Computed values

Nb (space group Im-3m) (in tension along [100], other stresses relaxed) was studied in r²SCAN (remark: past the first instability in r2SCAN), where its true tensile stress (at 20% tensile strain) equals 16.9 GPa.
Within PBEsol, GaAs (gallium arsenide) (space group F-43m, cubic) (under a constant hydrostatic tension of 2 GPa, in tension along [100], other stresses relaxed, stress and strain counted from the hydrostatic state) is found to have a true tensile stress (at 15% tensile strain) of 11.6 GPa, a true tensile stress (at 17.5% tensile strain) of 13.1 GPa, a true tensile stress (at 20% tensile strain) of 14.3 GPa, a true tensile stress (at 22.5% tensile strain) of 15.2 GPa, a true tensile stress (at 25% tensile strain) of 15.9 GPa and a true tensile stress (at 27.5% tensile strain) of 16.4 GPa.
Within PBEsol, Al3Sc (scandium trialuminide) (space group Pm-3m, cubic) (L12 structure, in tension along [110], other stresses relaxed) is found to have a true tensile stress (at 15% tensile strain) of 10.1 GPa, a true tensile stress (at 17.5% tensile strain) of 10.3 GPa, a true tensile stress (at 18.8% tensile strain) of 10.3 GPa and a true tensile stress (at 20% tensile strain) of 9.71 GPa.
SrTiO3 (strontium titanate) (space group Pm-3m, cubic) (cubic perovskite structure, in tension along [100], other stresses relaxed) was studied in PBEsol (remark: in r2SCAN the structure is unstable, or nearly so, even before it's strained), where its true tensile stress (at 1% tensile strain) equals 2.85 GPa, its true tensile stress (at 2.5% tensile strain) equals 6.66 GPa, its true tensile stress (at 5% tensile strain) equals 11.8 GPa, its true tensile stress (at 7.5% tensile strain) equals 15.7 GPa, its true tensile stress (at 10% tensile strain) equals 18.7 GPa and its true tensile stress (at 12.5% tensile strain) equals 20.9 GPa.
WSi2 (tungsten disilicide) (space group I4/mmm, tetragonal) (C11b structure, in uniaxial strain normal to (100), lateral lattice held) was studied in r²SCAN, where its true tensile stress (at 1.2% tensile strain) equals 5.29 GPa, its true tensile stress (at 3% tensile strain) equals 12.5 GPa, its true tensile stress (at 6% tensile strain) equals 22.7 GPa, its true tensile stress (at 9% tensile strain) equals 31.0 GPa, its true tensile stress (at 12% tensile strain) equals 37.7 GPa and its true tensile stress (at 15% tensile strain) equals 42.9 GPa.
LiTaO3 (space group R3c) (LiNbO3-type structure, in tension along [10-10], other stresses relaxed) was studied in PBEsol, where its true tensile stress (at 1% tensile strain) equals 1.99 GPa, its true tensile stress (at 2.5% tensile strain) equals 4.82 GPa, its true tensile stress (at 5% tensile strain) equals 8.90 GPa, its true tensile stress (at 7.5% tensile strain) equals 11.9 GPa, its true tensile stress (at 8.8% tensile strain) equals 12.8 GPa and its true tensile stress (at 9.3% tensile strain) equals 12.9 GPa.
Within r²SCAN, NiSi (nickel monosilicide) (space group Pnma, orthorhombic) (MnP-type structure, axes b < a < c, in tension along [011], other stresses relaxed) (remark: not well converged with the k-mesh, so an early peak may not be real) is found to have a true tensile stress (at 1% tensile strain) of 2.38 GPa, a true tensile stress (at 2.5% tensile strain) of 5.59 GPa, a true tensile stress (at 5% tensile strain) of 9.01 GPa, a true tensile stress (at 6.2% tensile strain) of 9.81 GPa and a true tensile stress (at 7.5% tensile strain) of 9.84 GPa.
Within RPBE, Ta (space group Im-3m) (under a constant hydrostatic tension of 2 GPa, in tension along [111], other stresses relaxed, stress and strain counted from the hydrostatic state) (remark: past the first instability in r2SCAN) is found to have a true tensile stress (at 20% tensile strain) of 19.2 GPa, a true tensile stress (at 22.5% tensile strain) of 20.9 GPa, a true tensile stress (at 25% tensile strain) of 22.4 GPa, a true tensile stress (at 27.5% tensile strain) of 23.7 GPa, a true tensile stress (at 30% tensile strain) of 24.8 GPa and a true tensile stress (at 32.5% tensile strain) of 25.4 GPa.
BAs (boron arsenide) (space group F-43m, cubic) (in tension along [110], other stresses relaxed) was studied in r²SCAN, where its true tensile stress (at 1% tensile strain) equals 3.08 GPa, its true tensile stress (at 2.5% tensile strain) equals 7.37 GPa, its true tensile stress (at 5% tensile strain) equals 13.6 GPa, its true tensile stress (at 7.5% tensile strain) equals 18.8 GPa, its true tensile stress (at 10% tensile strain) equals 23.1 GPa and its true tensile stress (at 12.5% tensile strain) equals 26.5 GPa.
Within RPBE, MoSi2 (space group I4/mmm) (C11b structure, in uniaxial strain normal to (110), lateral lattice held) is found to have a true tensile stress (at 1.2% tensile strain) of 4.89 GPa, a true tensile stress (at 3% tensile strain) of 11.4 GPa, a true tensile stress (at 6% tensile strain) of 20.2 GPa and a true tensile stress (at 9% tensile strain) of 26.7 GPa.
Within PBEsol, a periodically ordered alloy containing 1 Ga_Al per 8 Al lattice sites in AlN (aluminum nitride) (space group P63mc, hexagonal) (wurtzite structure, neutral Al7GaN8 cell of symmetry P3m1, in tension along [0001], other stresses relaxed) is found to have a true tensile stress (at 1% tensile strain) of 3.25 GPa, a true tensile stress (at 2.5% tensile strain) of 8.31 GPa, a true tensile stress (at 5% tensile strain) of 16.8 GPa, a true tensile stress (at 7.5% tensile strain) of 24.8 GPa, a true tensile stress (at 10% tensile strain) of 31.8 GPa and a true tensile stress (at 12.5% tensile strain) of 37.1 GPa.
Within PBEsol, LiNbO3 (lithium niobate) (space group R3c, rhombohedral) (LiNbO3-type structure, in tension along [10-11], other stresses relaxed) (remark: the structure may change to another form before the highest stress; past the first instability in r2SCAN) is found to have a true tensile stress (at 18.8% tensile strain) of 11.6 GPa, a true tensile stress (at 20% tensile strain) of 11.6 GPa, a true tensile stress (at 22.5% tensile strain) of 11.4 GPa and a true tensile stress (at 25% tensile strain) of 10.3 GPa.
Within r²SCAN, InP (indium phosphide) (space group F-43m, cubic) (in tension along [221], other stresses relaxed) is found to have a true tensile stress (at 1% tensile strain) of 1.03 GPa, a true tensile stress (at 2.5% tensile strain) of 2.50 GPa, a true tensile stress (at 5% tensile strain) of 4.81 GPa, a true tensile stress (at 7.5% tensile strain) of 6.86 GPa, a true tensile stress (at 10% tensile strain) of 8.65 GPa and a true tensile stress (at 12.5% tensile strain) of 10.1 GPa.
Within PBEsol, SiO2 (silica) (space group P3121, trigonal) (α-quartz structure, in tension along [10-10], other stresses relaxed) is found to have a true tensile stress (at 41.2% tensile strain) of 63.4 GPa and a true tensile stress (at 41.9% tensile strain) of 64.3 GPa.
Within r²SCAN, Si (silicon) (space group Fd-3m, cubic) (in tension along [100], other stresses relaxed) is found to have a true tensile stress (at 30% tensile strain) of 30.0 GPa and a true tensile stress (at 32.5% tensile strain) of 28.3 GPa.
HfO2 (hafnium oxide) (space group P21/c, monoclinic) (baddeleyite structure, axes a < b < c, β = 100°, in tension along [101], other stresses relaxed) was studied in PBEsol, where its true tensile stress (at 1% tensile strain) equals 2.55 GPa, its true tensile stress (at 2.5% tensile strain) equals 5.94 GPa, its true tensile stress (at 5% tensile strain) equals 9.98 GPa, its true tensile stress (at 6.2% tensile strain) equals 10.7 GPa, its true tensile stress (at 6.9% tensile strain) equals 10.7 GPa and its true tensile stress (at 7.5% tensile strain) equals 10.1 GPa.